DFT results

compound	space group	system	functional	calculated energy band gap [eV]
tetragonal HgSn2S3(110)	I4/mmm, #139	thickness t = 11.5 Å	r2SCAN-L	0.62